DFT (r2SCAN) predicts that the point defect Cl_{i} in zinc-blende cadmium monosulfide (F-43m, no. 216) has a nearest-neighbour Cl–S distance, charge state +1 of 2.10 Å.
hybrid DFT (HSE06) predicts that the point defect Cl_{i} in tungstenite (tungsten(IV) sulfide) (P63/mmc, no. 194) has a nearest-neighbour Cl–S distance, charge state +1 of 1.91 Å and a nearest-neighbour Cl–S distance, charge state -1 of 2.62 Å.